DFT results

| Crystal | Space group | Case | Method | Remark | Result |
|---|---|---|---|---|---|
| SiSe | Cmc21 | - | DD-r2SCANH with spin-orbit coupling | - | smallest vertical gap relative to the band gap E$_{g}$, both from DD-r2SCANH 0.12 eV |
| Zr4SiC3 | P63/mmc | interstitial F | DFT-r2SCAN | with the framework broken | binding energy of a single interstitial F atom 3.92 eV |
| TiNb4S8 | P63/mmc | (0001) surface | DFT-r2SCAN | - | adsorption energy E$_{ads}$ of H at the r2SCAN level -0.36 eV; DFT-r2SCAN OH adsorption energy -2.27 eV; r2SCAN adsorption energy of H relative to that of OH 1.91 eV |
| Cu2 Se2 Si1 Te2 Zn1 | Fmm2, No. 42 | - | r2SCAN+rVV10 | - | net magnetic moment μ 0.00 μ_B/atom |
| Ag1 Cd2 Se4 Tl1 | Cm, No. 8 | neutral Se vacancy (V$_{\mathrm{Se}}$), μ_Se at the Se-rich limit | DFT-r2SCAN | - | defect formation energy 0.90 eV |
| La1 O3 Sc1 | R-3c, No. 167 | - | r2SCAN+rVV10 | - | formation enthalpy -3.88 eV per atom |
| LiInCr4S8 | F-43m | - | DFT-r2SCAN | - | K$_{0}$ 78 GPa |
| B2 RhBe(210) surface | - | - | DFT-r2SCAN | - | work function φ 4.56 eV |
| Cr2 O7 Rb2 | P-1, No. 2 | - | DFT-r2SCAN | - | K$_{0}$ 15 GPa |
| Ge2 Rh2 Th1(103) surface | I4/mmm, No. 139 | - | RPBE | - | E$_{ads}$ of CO (RPBE) -0.922 eV |
| F1 N1 Zr1 | Pmmn, No. 59 | - | DFT-HSE06 | - | calculated smallest direct band-gap energy E$_{g}$,dir 3.12 eV |
| Ba2 O9 Ti5 | P4/mmm, No. 123 | - | DFT-r2SCAN | - | elongation of the Wulff shape 1.13; Wulff shape flatness 1; average surface energy of the equilibrium crystal shape 1.20 J/m2; energy of formation for a particle 5 nanometres in size -3.020 eV per atom; ECS sphericity 0.92 |